aluminum monophosphide in No. 61 by r²SCAN+rVV10 -> magnetic moment per atom 0.00 μ_B/atom
Ta4Nb2RhSe2 in No. 139 by rev-vdW-DF2 -> magnetic moment per atom 0.00 μ_B/atom
HfV2Ga4 in No. 139 by DFT-r2SCAN -> magnetic moment per atom 0.00 μ_B/atom
Pt2MnAl in No. 123 by DFT-r2SCAN -> magnetic moment per atom 0.00 μ_B/atom
Ti4CuAu3 in Pmm2 by DFT-r2SCAN -> magnetic moment per atom 0.00 μ_B/atom
Y2ScO3(OH)Se in No. 166 by r²SCAN+rVV10 -> magnetic moment per atom 0.00 μ_B/atom
RbHgF3 in No. 62 by DFT-r2SCAN -> magnetic moment per atom 0.00 μ_B/atom
NiPt2Cu in No. 166 by DFT-r2SCAN -> magnetic moment per atom 0.33 μ_B/atom